- GeRhTe₃ [R3̄], 2D sheet, 2 layers: rVV10 electron affinity 4.71 eV
- RbSb [P212121], (001) surface, 12.7 Å film: sX-LDA electron affinity 1.50 eV
- (100)-oriented BrHK₂O surface [P2₁/m], 12.6 Å film: SG4 electron affinity 0.93 eV
- (010)-oriented O₂S₂SnSr₂ surface [C2/m], 3.8 Å film: DFT-PBEsol electron affinity 3.42 eV
- Pb2GeBr6 [P-31m], sheet, 2 layers: DFT (LDA) electron affinity 4.51 eV
- (001)-oriented ordered Ge₀.₆Si₀.₄ surface [I4₁/amd], 13.9 Å film, hydrogen-capped: DFT-HSE06 electron affinity 3.42 eV
- (101̄1)-oriented tungsten dinitride surface [P6₄22], 7.9 Å film: HISS electron affinity 4.81 eV
- (001)-oriented BiLaO₄ surface [C2/c], 10.3 Å film: DFT (LDA) electron affinity 5.22 eV